DFT results

Formula	Symmetry	System	Method	Remark	Result
amorphous phase of In-Ga-Zn-O with 1:2:1 cation stoichiometry	-	O atom (bonded to 4 In; 3.43 Å from the defect) at interstitial H (charge +1; as a hydroxyl; nearest metals Zn at 2.4 Å, Ga at 2.4 Å, In at 2.6 Å, In at 2.6 Å and In at 2.7 Å)	DFT-r2SCAN	such values missed their lab check; a learned potential made the glass	¹⁷O quadrupolar coupling constant C_Q -2.21 MHz; asymmetry parameter of the nuclear quadrupole interaction 0.22
GaAl7N8	Cm	B on Al's site, an ordered alloy, on the 4b site with 4 N neighbours at a mean 1.89 Å	r2SCAN with HSE06 band edges + a polaron self-interaction correction	the host's gap may be too narrow	charge-state transition level (0/+1) referenced to the VBM 0.83 eV; charge-state transition level (0/+1) under the CBM 4.40 eV
a-Si₂N₂O (1.7 NH₂ nm⁻², 3.4 OH nm⁻², 3.4 NH nm⁻²)	-	etch step (*N)(*O)2Si(NH2) + H2O(g) → (*N)(*O)Si(NH2)(OH) + *OH (H2O breaking the Si-O back bond), Si center, neighbors before reaction O (1.63 Å), O (1.64 Å), N (1.71 Å) and N (1.72 Å), scission of the 1.63 Å bond, 1.18 nm² cell	transition-state theory on r2SCAN+rVV10	this method missed its lab check on barriers; a higher saddle may lie on the way; its edge-sharing tetrahedra may be unusually reactive; one patch of a glass that a learned potential made; one site of one small amorphous model; the surface is metastable, as it has a lower form	log10 of the elementary-step rate per free surface site in s⁻¹ from the gas at p = 1 Torr and T = 250 °C -4.4; log10 of the elementary-step rate per free surface site in s⁻¹ from the gas at p = 1 Torr and T = 600 °C -1.9; log10 of the rate constant in s⁻¹ for reaction from the adsorbed state at 25 °C -12.2; log10 of the rate constant in s⁻¹ for reaction from the adsorbed state at 250 °C -1.6; log10 of the rate constant in s⁻¹ for reaction from the adsorbed state at 600 °C 4.0
AlN(10-10), with one NH2 on each top Al and one H on each top N	-	band of the Hf-N stretch of NH2 bonded to Hf (mixed with the antisymmetric Al-N stretch of NH bonded to three Al; one mode per cell) at the reacting site before the step N-H* + N-Hf(NH2)3* → (N)2Hf(NH2)2* + NH3 (earlier: HfCl4 binds at N-H and loses Cl as HCl, then NH3 replaces the grafted group's Cl with NH2, releasing HCl (three times)), 0.9 nm² cell	rev-vdW-DF2	less sure, as it couples to atoms that were held	ω_harm 560 1/cm
m-HfO₂(010) between W(110) electrodes	-	W atom (bonded to 10 W at 2.65 to 3.15 Å and 1 Hf at 3.15 Å; 3.8 Å from the defect's centre; in the electrode's outer plane) at N on O's site (1.5 Å outside the electrode's outer plane) in a stack	DFT-r2SCAN	one small model of the interface; atoms move off their sites	net atomic charge of W from Bader analysis of the ground state -0.30 e
adsorbate-free Ru(0001)	-	band of the skeletal bend at O bonded to Al, C and Ru (mixed with the rock of CH3 bonded to C; the higher in wavenumber of 2 such; one mode per cell) at the reacting site after the step AlMe2(OiPr) → AlMe(OiPr)* + Me*, computational cell 1.0 nm² in area	rev-vdW-DF2	not checked against measurements; the product may have lower forms	IR band intensity per simulation cell (electric field along the surface normal) 2.8 km/mol
non-crystalline In-Ga oxide of metal composition In:Ga = 2:1	-	O atom (neighbours Ga at 1.83 Å (which has 4 O), In at 2.10 Å (6 O), In at 2.40 Å (5 O); 2.37 Å from the defect) at interstitial H (charge -1; as H on metal; nearest metals In at 1.9 Å, In at 2.0 Å, In at 2.3 Å, Ga at 3.2 Å and In at 3.3 Å)	DFT-r2SCAN	such values missed their lab check; a learned potential made the glass; usually not the lowest form at this charge	¹⁷O quadrupolar coupling constant C_Q 4.79 MHz; asymmetry parameter of the nuclear quadrupole interaction 0.61
AlH2(N(CH3)3) adsorbed on Al-terminated D023-ZrAl3(110)	-	-	optB88-vdW//rev-vdW-DF2	the same calculation in rev-vdW-DF2 missed its lab check	energy of formation from Al(s), CH₄(g), NH₃(g) and H₂(g) 0.95 eV
C₂H₄ on bare θ-phase TaN(0001) terminating in Ta	-	coverage 1.12 × 10¹⁴ cm⁻², molecular state	r2SCAN+rVV10	the surface is metastable, as it has a lower form	minimum C-Ta distance between adsorbate C and surface Ta 2.25 Å; minimum H-Ta distance between adsorbate H and surface Ta 2.09 Å; largest change in C–C bond distance upon adsorption 0.214 Å; largest C-H bond length change upon adsorption 0.053 Å
(In, F) co-substituted perovskite BaTiO₃ (1 In on Ti sites and 1 F on O sites per 8 formula units)	-	most favorable arrangement found, cell and ions relaxed, space group P1, pseudo-cubic axes with a ≤ b ≤ c, monodomain fixed-strain response at 0 K	DFT (LDA)	the same calculation in r2SCAN+rVV10 missed its lab check; the cell is polar, so this may be a frozen ferroelectric's response	average static permittivity ⟨ε_s⟩ 52.9; total (electronic + ionic) dielectric constant along a 74.2; static κ along the b axis 43.0; c-axis static κ 41.6
polar orthorhombic (Pca21) HfO₂ with Tb on 6.25% of the cation sites and compensating vacancies on 1.56% of the O sites	-	stress-free, one SQS (Hf₃₀Tb₂O₆₃), homogeneous switching, polar layers become spacers and spacers become polar	DFT-r2SCAN	the same calculation in r2SCAN+rVV10 missed its lab check; another path to the same state is lower; real films switch at far lower fields	intrinsic switching field from the maximum slope of the energy path, forward 13.5 MV/cm; intrinsic E_c from the steepest slope of the path (backward) 11.3 MV/cm
Si(100)-(2×1), with one NH2 and one H on each dimer, and every NH2 on the same side of the row	-	band of the Hf-N stretch of N bonded to two C and Hf (mixed with the motion of the slab's own bonds; the lower in wavenumber of 2 such; one mode per cell) at the reacting site after the step N-H* + Hf(NEtMe)4 → N-Hf(NEtMe)3* + HNEtMe, 1.2 nm² cell	rev-vdW-DF2	the product may have lower forms; less sure, as it couples to atoms that were held	ω_harm 306 1/cm
MoN	Pnma	C diffusing interstitially, kick-out configuration with C in place of N at the energy minimum, transport along the fastest axis [001], CH₄/H₂ atmosphere with 1 bar of each gas, hypothetical dilute solution with no compound forming	r2SCAN + harmonic transition-state theory	not checked against measurements; the defect's cell may have distorted, which slightly raises its energy; a lower path may have been missed; reaching this path from the most stable site may cost more	log10 permeability in atoms/(m·s) at 100 °C -72.9; log10 permeability in atoms/(m·s) at 400 °C -27.9; log10 permeability in atoms/(m·s) at 800 °C -6.8
gas-phase protolysis Pt(CH3)3Cp + HCl → Pt(CH3)3Cl + CpH	-	-	PBE0-D3(BJ)//ωB97X-D3(BJ)	the same calculation in ωB97M-V missed its lab check on transition metals' reaction enthalpies	reaction enthalpy ΔH_r (298 K) 40.7 kJ mol⁻¹
aqueous conversion of [La(C4H5O6)(H2O)7]²⁺ (square antiprismatic, singlet, ligand bound by 1 carboxyl O, protonated at alcohol O ×2 and carboxyl O) to [La(C4H5O6)(H2O)6]²⁺ (dodecahedral, singlet, ligand bound by 1 alcohol OH and 1 carboxyl O, protonated at alcohol O, carboxyl O and coordinated alcohol O)	-	balanced by liquid water; ligand, in any protonation state: L-tartrate	PBE0-D3(BJ)/SMD//B3LYP-D4 with no outer waters	not checked against measurements	standard Gibbs energy difference (products − reactants) at 25 °C -11.0 kJ mol⁻¹
isolated O atom on unsupported monolayer MoS₂ (1H phase) with one upper-surface S vacancy	-	permeation TS	r2SCAN+rVV10	bonds of the sheet break open; the guest pulls one of the sheet's atoms from its place	distortion energy of the sheet 3.97 eV; net spin moment 2 Bohr magnetons
A-type La₂O₃	-	Co dopant on a La site, charge +3, spin 5/2, about Cs symmetry, nucleus: Co with 4 O at 1.79 to 1.83 Å, part of the defect and with the most spin	r2SCAN on HSE06 geometries	not checked against measurements; a lower, rearranged state exists	e²Qq/h (⁵⁹Co) 61.7 MHz
alpha-Al2O3	R-3c	Ca on Al's site next to Zr on Al's site, charge +2, spin 1, about C1 symmetry, nucleus: Al with 6 O at 1.79 to 2.16 Å, 2.16 Å from the atom with the most spin	DFT-HSE06	-	²⁷Al nuclear quadrupole coupling constant (NQCC) -7.08 MHz; nuclear quadrupole coupling asymmetry η 0.87; net spin within the atom's Voronoi cell -0.007 electrons; s-orbital spin population in the atom's PAW sphere -0.003 electrons; integrated p spin density inside the atomic PAW sphere -0.004 electrons; d-projected spin magnetization within the atom's PAW sphere -0.001 electrons
SiH* → H* + Si* on Co/Si-terminated CoSi₂(110)	-	-	harmonic transition-state theory on r2SCAN+rVV10//rev-vdW-DF2	the same calculation in rev-vdW-DF2 missed its lab check on barriers	log10 of the forward rate coefficient in s⁻¹ at 200 °C 5.5; log10 of the forward rate coefficient in s⁻¹ at 300 °C 6.9; log10 of the forward rate coefficient in s⁻¹ at 400 °C 7.9; log10(k_rev/s⁻¹) at 300 °C, per site at unit coverages 10.5
the reaction Pt(CO)* → Pt* + CO* on Si-terminated PtSi(011) (axes b < a < c) precovered with 5.1 Cl per nm²	-	1.58 nm² cell	harmonic transition-state theory on r2SCAN+rVV10//rev-vdW-DF2	the same calculation in rev-vdW-DF2 missed its lab check on clean surfaces' barriers; the surface itself rearranges	log10 of the forward rate coefficient in s⁻¹ at 200 °C -4.1; log10 of the forward rate coefficient in s⁻¹ at 300 °C -1.3; log10 of the forward rate coefficient in s⁻¹ at 400 °C 0.7; log10(k_rev/s⁻¹) at 300 °C, per site at unit coverages 11.8
bilayer of BiTeBr (Br-Bi-Te from the bottom) on BiTeBr (Te-Bi-Br from the bottom) with its upper layer shifted 1/6 of the cell's long diagonal from AbC CaB stacking	-	lateral sites named A, B, C from below, anions in upper case, cations in lower case, AbC AbC at 1/3	r2SCAN+rVV10	not checked against measurements	stacking energy relative to AbC AbC 51.52 meV per unit cell; interlayer spacing d (between the facing atomic planes) 3.468 Å
SiH4 adsorbed on Mo(110) precovered with 1.7 acac per nm²	-	1.75 nm² cell, acac: acetylacetonate	rev-vdW-DF2	the layer rearranges into a higher form than its reference, and a lower one may exist; an adsorbed state may be short-lived; it may split as it lands; the search may have missed a lower arrangement of the layer	adsorbate net charge from Bader charge analysis -0.72 e; change in work function due to adsorption -0.04 eV; highest adsorbate normal-mode frequency (harmonic approximation) 2115 1/cm
SiO₂(101) (α-cristobalite, 4.9 single silanols/nm²)	-	band of the antisymmetric Si-O stretch of O bonded to two Si (one mode per cell) at the reacting site before the step O-SiMe3* + SiH(NMe2)3 → O-SiH(NMe2)2* + SiMe3(NMe2) (earlier: SiMe3(NMe2) binds at O-H and loses NMe2 as HNMe2), computational cell 1.6 nm² in area	r2SCAN+rVV10	not checked against measurements	IR band intensity per simulation cell (electric field along the surface normal) 310 km/mol
ScAl	Pm3̄m	free-standing 1.85 nm thick (111) film, 19-atomic-layer slab, Al termination on both surfaces, 300 K, current ∥ [101̄]	RPBE on rescaled r2SCAN geometries	not checked against measurements	ballistic-limit G/W (chemical potential shift Δμ = -0.2 eV) 6.62 G₀/nm; ballistic-limit G/W (chemical potential shift Δμ = -0.1 eV) 6.35 G₀/nm; ballistic-limit G/W (chemical potential shift Δμ = +0.1 eV) 4.65 G₀/nm; ballistic-limit G/W (chemical potential shift Δμ = +0.2 eV) 6.62 G₀/nm